•Si≡Si_2O defect in the near-interface region of HfO2/SiO2 on (001)-oriented Si (structural model 2), 0.5 Å into the Si from interface 4, the lower (001) face of Si against SiO2, total charge 0, reaction: Si• + H2 → Si-H + H / r2SCAN (remark: one path at one site in one model; the released atom ends up bonded, not free; only H's modes are counted; the same calculation in HSE06 missed its lab check) / zero-point correction to the forward barrier (with hydrogen) -0.060 eV / zero-point correction to the forward barrier (with deuterium) -0.042 eV / zero-point correction to the reverse barrier (with hydrogen) -0.169 eV / zero-point correction to the reverse barrier (with deuterium) -0.120 eV / zero-point correction to the reaction energy (with hydrogen) 0.109 eV / zero-point correction to the reaction energy (with deuterium) 0.077 eV
B-O cleavage by aqueous NH2O⁻ etchant in a B(OH)2-OSi(OH)3 cluster model of BSG (borosilicate glass), 3 further explicit waters, etchant at 1 mol/L, associative path / ωB97M-V/SMD//B3LYP-D4 (remark: this method missed its lab check) / Gibbs energy barrier at 25 °C (largest rise from the reactants or any minimum reached first) 45.1 kJ/mol / log10 of the Eyring rate per bond in s⁻¹ (25 °C, 1 mol/L of etchant) 4.9
W (space group Im-3m), cobalt on the tungsten sublattice at the γus configuration for (110) slip by 1/2[1-11] / r2SCAN (remark: not checked against measurements) / segregation energy (on the site nearest the fault plane, negative if bound) -0.637 eV / change in the fault energy per 1% of sites (estimated for a dilute random solution) -35.9 mJ/m²
dissociation of W(CO)2(NO)⁺ into W(CO)2⁺ and NO in the gas phase / ωB97M-V//ωB97X-D3(BJ) (remark: not checked against measurements; unsure, as CCSD(T) disagrees; a ground state's spin is unsure) / dissociation energy at 0 K 3.27 eV
Ga-doped layered hexagonal Al0.83Sc0.17N (8.33% of cation sites, layers held flat), stress-free, one quasi-random Al36Sc8Ga4N48 cell / PBEsol / lattice constant a 3.371 Å / lattice constant c 4.242 Å
Mo(110) (clean surface), HfCl4 adsorbed on a full inhibitor layer of acetic acid (bound by AcOH → C2H3O* + O* + ½ H2; 3.9 per nm²), less one molecule per cell,, 1.54 nm² cell / transition-state theory on optB88-vdW//r2SCAN+rVV10 (remark: not checked against measurements; with estimated vibrations) / Arrhenius activation energy of molecular desorption (250 °C) 2.20 eV / log10 of the rate constant of molecular desorption in s⁻¹ (150 °C) -9.1 / log10 of the rate constant of molecular desorption in s⁻¹ (250 °C) -4.1 / log10 of the rate constant of molecular desorption in s⁻¹ (350 °C) -0.7
CuAu-I ordered In0.5Ga0.5As (space group P-4m2), interstitial P (P_{i}) diffusion, an ordered alloy, path: the lowest for long-range travel within one plane, charge +1 / PBEsol (remark: not checked against measurements) / migration barrier 0.53 eV
beta-Si3N4 (space group P63/m), Sc on Si's site, net spin 1 μB at charge 0 and 0 μB at charge -1 / HISS (remark: such values missed their lab check) / emission width at 0 K (electron capture at charge 0) 0.68 eV